the aqueous cleavage of the Ge-O bond of Ge(OH)3-OGe(OH)3 (a cluster model of GeO2) by water, no further explicit waters, etchant at 1 mol/L, direct path with no adduct by r²SCAN-D4/SMD//B3LYP-D4 (remark: this method missed its lab check) => Gibbs free energy of the reactant complex relative to the separated reactants at 25 °C 2.5 kJ/mol, Gibbs free energy of the TS relative to separated reactants, Ge-O formation with Ge-O cleavage and H transfer, at 25 °C 91.4 kJ/mol, relative free energy of the product complex (PC) at 25 °C, with the sum of the isolated reactants set to zero 9.8 kJ/mol
AlN (P63mc) with C on 2.78% of the Al sites (1.3×10²¹ cm⁻³), periodic array of neutral dopants, at the undoped r2SCAN lattice, site symmetry m, no spin-orbit coupling by TASK on r²SCAN geometries (remark: not checked against measurements) => calculated mean energy of the minority-spin C p level in the gap above the valence band edge 5.44 eV, calculated minority-spin C p gap-level bottom above the VBM 5.33 eV, calculated maximum energy of the minority-spin C p-derived gap states above the VBM 5.50 eV, occupation of the minority-spin C p level in the band gap 0.0 %, fraction of the minority-spin C p in-gap state localized on C 49 %
IrSi (Pnma), unsupported 1.66-nm-thick nanosheet with (101) faces, made, 24 atomic layers, Ir termination top and bottom, bulk-truncated d_12(Ir–Si) = 0.21 Å by r2SCAN (remark: magnetic here, unlike the bulk, perhaps spuriously) => relaxed interlayer distance between layers 1 and 2 from the top 0.050 Å, relaxed interlayer distance between layers 2 and 3 from the top 0.486 Å, relaxed interlayer distance between layers 3 and 4 from the top 1.053 Å
first-order saddle point on the gas-phase protolysis pathway from W(OH)3Br2 + H2O to W(OH)4Br + HBr, doublet (S = 1/2) path, step 1 of 2 by ωB97X-D3(BJ) => H–Br separation for the bond created by the reaction 1.98 Å, Mayer bond order for the hydrogen–bromine bond established in the course of the reaction 0.32
Mo(110)/a-Al2O3/Mo(110), Al atom (bonded to 3 O at 1.81 to 1.83 Å and 1 Mo at 2.70 Å; 2.3 Å into the amorphous Al2O3 from the electrode's outer plane) in a stack by r²SCAN ΔSCF (remark: atoms' shifts narrowly missed their lab check; one small model of the interface; the stack has a lower, rebuilt form; the oxide's binding energies are probably too high) => Al 2p BE (vs. E_F, calibrated to one measured line) 73.93 eV
TaSi2 (P6222), Bi migration by the vacancy mechanism, on Si's site, paired with a vacancy of Si by r2SCAN (remark: this method missed its lab check) => diffusion activation energy at constant vacancy concentration 0.48 eV
H-terminated Si(110) (one H per surface Si atom), etch step Br2(g) → Br (on a further Si) + Br (on the site's own Si), with the surface's Si-Si parted, and Si-H formed (the first reaction of Br2 near the Si-H end group's bond of (*Si)(*SiH)2SiH), supercell cross-section 1.25 nm² by transition-state theory on HSE06-D3(BJ)//r²SCAN+rVV10 (remark: r2SCAN+rVV10 missed its lab check on barriers; a lower path may exist; another bond may react more easily) => log₁₀ of the barrier-crossing rate (s⁻¹ per free site) from the gas phase at 25 °C and 1 Torr -8.6, log₁₀ of the barrier-crossing rate (s⁻¹ per free site) from the gas phase at 250 °C and 1 Torr -3.7, log₁₀ of the barrier-crossing rate (s⁻¹ per free site) from the gas phase at 600 °C and 1 Torr -0.9, log10 of the rate constant in s⁻¹ for reaction from the adsorbed state at 25 °C -2.9, log10 of the rate constant in s⁻¹ for reaction from the adsorbed state at 250 °C 3.9, log10 of the rate constant in s⁻¹ for reaction from the adsorbed state at 600 °C 7.6
clean CoSi2(111) surface with Si–Co–Si trilayer termination, surface Co atom (bonded to 6 Si, and to Cl of the adsorbate; 0.6 Å below the adsorbate-free surface's top heavy atom) beside reacted PCl3 (split into P (on Co and Si), 2 × Cl (on Si) and Cl (on Co and Si)), coverage 0.91 × 10¹⁴ cm⁻² by RPBE ΔSCF on r²SCAN+rVV10 geometries (remark: its lab check passed, but had no case like this; its calibration, in a metal, may not carry over; other products may be lower) => Co 2p3/2 binding energy (referenced to the Fermi level, calibrated to one measured line) 778.20 eV
Al (Fm-3m), pair of substitutional copper (replacing aluminum) and interstitial boron atoms, 108-site supercell, pair separation 3.59 Å, 3 common host neighbors, B coordinated by 6 Al by PBEsol on rescaled r²SCAN geometries (remark: not checked against measurements; may not be converged with the k-mesh) => binding energy (positive for attraction) 0.046 eV
silanol-terminated SiO2 (α-cristobalite, (101) face) with 4.9 single ≡Si–OH sites per nm², O atom (in C10H28GeO2SbSi2; bonded to C and Ge; accepting an H bond from O; one of 2 alike) of the adsorbed product of the step O-Ge(OEt)3* + Sb(SiMe3)3 → O-Ge(OEt)2(Sb(SiMe3)2)* + SiMe3(OEt) (earlier: Ge(OEt)4 binds at O-H and loses OEt as EtOH), coverage 0.61 × 10¹⁴ cm⁻² by r²SCAN ΔSCF on r²SCAN+rVV10 geometries (remark: its lab check passed, but had no case like this; the product may have lower forms) => initial-state contribution to the O 1s core-level shift relative to the substrate peak 0.26 eV
wurtzite GaN (P63mc), As on N's site next to Fe on Ga's site, charge +2, spin 5/2, about Cs symmetry, nucleus: As with 1 Fe at 2.32 Å and 3 Ga at 2.35 to 2.42 Å, part of the defect, 2.32 Å from the atom with the most spin by r²SCAN on HSE06 geometries (remark: a state with opposed spins is lower; not HSE06's ground state; not a gapped ground state in this method) => quadrupole coupling constant e²qQ/h of ⁷⁵As -180 MHz, atomic spin population (Voronoi partitioning) 0.144 electrons
La-doped tetragonal (P42/nmc) Hf0.5Zr0.5O2 with La on 12.5% of cation sites and compensating vacancies on 3.12% of O sites, in-plane lattice fixed to the polar phase's (111) plane at 0% biaxial strain, most stable orientation of this phase, one Hf14Zr14La4O62 special quasirandom structure by PBEsol (remark: the same calculation in r2SCAN+rVV10 missed its lab check; the tetragonal cell is distorted, and is tetragonal only on average) => energy referenced to the polar Pca21 film -30.4 meV per formula unit
the fifth transition state in the aqueous cleavage of the Si-N bond of SiF3-NHSi(OH)3 (a cluster model of silicon nitride) by water (helped by H3PO4), 3 further explicit waters, etchant at 1 mol/L, associative path; at this point: 2 H transfers by B3LYP-D4/C-PCM => Si–N distance to the leaving group 1.970 Å, imaginary-mode frequency ν_i (magnitude) 180 cm^-1
In-Ga-O in the amorphous phase (In:Ga at. ratio 3:1), O atom (bonded to 3 In and 1 Ga at 1.89 to 2.24 Å), defect-free quenched configuration #8 by HSE06 on r²SCAN geometries (remark: such values missed their lab check; a learned potential made the glass) => ¹⁷O NMR quadrupolar coupling parameter C_Q 1.80 MHz
MoP (P-6m2), unsupported 1.13-nm-thick nanosheet with (11-20) faces, made, slab of 7 atomic layers, ordered Cl adlayer (5.6 atoms/nm²) on the top surface by RPBE on rescaled r²SCAN geometries (remark: this method missed its lab check on elements' work functions) => work function Φ averaged over both faces 4.63 eV
surface reaction MoOCl4(a) → MoCl4(a) + O(a) on the Si termination of Mo3Si(110) in the presence of 8.9 preadsorbed Si atoms per nm², cell cross-section 1.35 nm^2 by harmonic transition-state theory on rev-vdW-DF2 (remark: this method missed its lab check on clean surfaces' barriers; an adsorbed state may be short-lived; it may split as it lands; the surface itself rearranges; only an estimate, as no saddle converged; may be too fast, as any rise to the separated fragments isn't counted) => lg(k_fwd/s⁻¹) at 200 °C -0.7, lg(k_fwd/s⁻¹) at 300 °C 1.8, lg(k_fwd/s⁻¹) at 400 °C 3.5